First-principles data

[r2SCAN+rVV10] α-cristobalite SiO2(101) with a single-silanol density of 4.9 nm⁻², band of the O-H stretch of hydrogen-bonded OH bonded to Al and Si (one mode per cell) at the reacting site after the step Al-O-H* + HfCl4 → Al-O-HfCl3* + HCl (earlier: AlMe3 monomer binds at O-H and loses Me as CH4, then H2O replaces the grafted group's Me with OH, releasing CH4 (twice)), lateral cell size 1.6 nm² (remark: such values missed their lab check in r2SCAN+rVV10; the product may have lower forms): harmonic wavenumber = 3128 cm-1, harmonic wavenumber with D in place of H = 2283 cm-1
[r2SCAN+rVV10] α-Al2O3(0001) (hydroxylated, bridging OH: 15.3 nm⁻²), band of the O-H stretch of hydrogen-bonded OH bonded to two Al and Hf (2 modes per cell) at the reacting site before the step O-H* + O-Hf(OH)3* → (O)2Hf(OH)2* + H2O (earlier: HfCl4 binds at O-H and loses Cl as HCl, then H2O replaces the grafted group's Cl with OH, releasing HCl (three times)), lateral cell size 1.4 nm² (remark: such values missed their lab check in r2SCAN+rVV10): harmonic wavenumber (intensity-weighted mean) = 3442 cm-1, harmonic wavenumber with D in place of H = 2506 cm-1
[r²SCAN] C-type yttrium oxide, O vacancy complexed with a Si-on-Y substitution, charge -1, C1 symmetry, local vibrational mode: the 2nd highest of 2 (remark: its lab check passed, but had no case like this): harmonic wavenumber = 700 cm-1, harmonic wavenumber (³⁰Si in place of ²⁸Si at the defect's Si) = 695 cm-1
[PBEsol] clean Si(001)-2×1, band of the Ge-H stretch of GeH bonded to Ge and two Si (one mode per cell) at the reacting site after the step Ge2H6(g) → Ge2H5* + H* (at the two atoms of one dimer (bare Ge and bare Ge)), 2.4 nm² cell (remark: the product may have lower forms): harmonic wavenumber = 1998 cm-1
[HSE06 at r2SCAN's lattice] cubic aluminum arsenide, interstitial H complexed with a C-on-As substitution, charge 0, C3v symmetry, local vibrational mode: the 3rd highest of 9, a bend or wag of H across its bond to C, 2-fold degenerate: harmonic wavenumber (64-site cell, one k-point) = 575 cm-1
[HSE06] diamond-cubic Ge (Fd-3m), N on Ge's site next to Si on Ge's site, at the measured lattice, charge -1, Cs symmetry, local vibrational mode: the 2nd highest of 5: harmonic wavenumber (64-site cell, one k-point) = 520 cm-1
[r2SCAN+rVV10] HfO2 (amorphous, surface OH: 6.7 nm⁻²), band of the bend of OH bonded to two Hf (mixed with the Hf-O stretch of OH bonded to two Hf; the 6th highest in wavenumber of 6 such; one mode per cell) at the reacting site before the step O-H* + O-HfCl3* → (O)2HfCl2* + HCl (earlier: HfCl4 binds at O-H and loses Cl as HCl), lateral cell size 1.2 nm² (remark: such values missed their lab check in r2SCAN+rVV10; one small patch, and a learned potential made the glass): harmonic wavenumber = 492 cm-1
[PBEsol] β-Si3N4(0001) covered with NH2 (6.0 nm⁻²) and NH (6.0 nm⁻²), band of the wag of NH2 bonded to Hf and Si (one mode per cell) at the reacting site before the step N-Hf(NH2)(NEtMe)2* + NH3 → N-Hf(NH2)2(NEtMe)* + HNEtMe (earlier: Hf(NEtMe)4 binds at N-H and loses NEtMe as HNEtMe, then NH3 replaces the grafted group's NEtMe with NH2, releasing HNEtMe), lateral cell size 1.5 nm² (remark: such values missed their lab check in r2SCAN+rVV10): harmonic wavenumber = 788 cm-1
[r²SCAN] 4H-silicon carbide, P-on-C substitution complexed with a Mg-on-Si substitution, 4H polytype, charge -1, C3v symmetry, local vibrational mode: the highest of 5, mostly of atoms other than the defect's Mg, 2-fold degenerate (remark: may lie within the host's longitudinal optical band): harmonic wavenumber = 975 cm-1
[r²SCAN] cubic indium phosphide (F-43m, #216), interstitial H complexed with a N-on-P substitution, charge 0, C3v symmetry, local vibrational mode: the highest of 4, mainly a stretch of N-H: harmonic wavenumber = 3053 cm-1, harmonic wavenumber (64-site cell, one k-point) = 3052 cm-1, harmonic wavenumber (D in place of the defect's H) = 2230 cm-1, harmonic wavenumber (¹⁵N in place of ¹⁴N at the defect's N) = 3046 cm-1
[r²SCAN] α-gallium nitride, interstitial Be complexed with an As-on-N substitution, charge +2, Cs symmetry, local vibrational mode: the 4th highest of 7, in a phonon gap (remark: its lab check passed, but had no case like this): harmonic wavenumber = 468 cm-1
[PBEsol] H2S/zb-ZnS(110) (one molecule per top-layer Zn, 1/3 dissociated into SH and H), band of the torsion of SH2 bonded to Zn (one mode per cell) at the reacting site after the step S-H* + MoO2Cl2 → S-MoO2Cl* + HCl, lateral cell size 1.2 nm² (remark: the product may have lower forms; less sure, as it couples to atoms that were held): harmonic wavenumber = 352 cm-1
[HSE06 at r2SCAN's lattice] wurtzite aluminum nitride, interstitial H complexed with a Mg-on-Al substitution, charge 0, Cs symmetry, local vibrational mode: the highest of 3, mainly a stretch of N-H: harmonic wavenumber = 3280 cm-1
[r2SCAN+rVV10] Ru(0001) with no preadsorbed species, gain peak (mostly the C-H stretch of CH3 bonded to Al and Ru) in the infrared difference spectrum (after less before, reacting groups only, field normal to the surface, 20 cm-1 line width) of the step AlMe3 → AlMe2* + Me*, lateral cell size 1.0 nm² (remark: such values missed their lab check in r2SCAN+rVV10; the product may have lower forms): harmonic wavenumber = 2976 cm-1
[r2SCAN+rVV10] Rh(111) with no preadsorbed species, loss peak (mostly the umbrella of CH3 bonded to Al) in the infrared difference spectrum (after less before, reacting groups only, field normal to the surface, 20 cm-1 line width) of the step Cl* + AlMe2* → AlMe2Cl (earlier: AlMe2Cl monomer dissociates at its bond to Cl), lateral cell size 1.0 nm² (remark: such values missed their lab check in r2SCAN+rVV10; the product may have lower forms): harmonic wavenumber = 1184 cm-1
[PBEsol] Mo(110) with no preadsorbed species, band of the rock of CH3 bonded to C (mixed with the twist of CH2 bonded to C and three Mo; the lower in wavenumber of 2 such; one mode per cell) at the reacting site before the step Et* → CH2=CH2* + H* (earlier: Et is adsorbed alone), lateral cell size 1.1 nm² (remark: such values missed their lab check in r2SCAN+rVV10): harmonic wavenumber = 910 cm-1
[RPBE at r2SCAN's lattice] α-quartz germanium dioxide, Si-on-Ge substitution complexed with a F-on-O substitution, charge +1, C1 symmetry, local vibrational mode: the 2nd highest of 9 (remark: its lab check passed, but had no case like this; may lie within the host's longitudinal optical band): harmonic wavenumber = 984 cm-1
[r2SCAN+rVV10] Si0.5Ge0.5(100), with OH on each dimer's Si and H on its Ge, on alternate sides of the row, band of the bend of GeH bonded to three Si (2 modes per cell) at the reacting site before the step O-H* + MoO2Cl2 → O-MoO2Cl* + HCl, 1.2 nm² cell (remark: one random arrangement of the alloy): harmonic wavenumber (intensity-weighted mean) = 563 cm-1, harmonic wavenumber with D in place of H = 403 cm-1
[RPBE at r2SCAN's lattice] monoclinic ZrO2 (P21/c), Sc on Zr's site next to Si on Zr's site, charge -1, C1 symmetry, local vibrational mode: the 2nd highest of 3 (remark: its lab check passed, but had no case like this): harmonic wavenumber = 845 cm-1
[r2SCAN+rVV10] InGaZnO4 (amorphous, surface OH: 6.9 nm⁻²), band of the Ga-O stretch of O bonded to Ga and Mo (mixed with the symmetric Mo-O stretch of O bonded to Ga and Mo; the lower in wavenumber of 2 such; one mode per cell) at the reacting site after the step O-H* + O-MoO2Cl* → (O)2MoO2* + HCl (earlier: MoO2Cl2 binds at O-H and loses Cl as HCl), lateral cell size 1.2 nm² (remark: such values missed their lab check in r2SCAN+rVV10; one small patch, and a learned potential made the glass; the product may have lower forms): harmonic wavenumber = 493 cm-1, harmonic wavenumber with D in place of H = 498 cm-1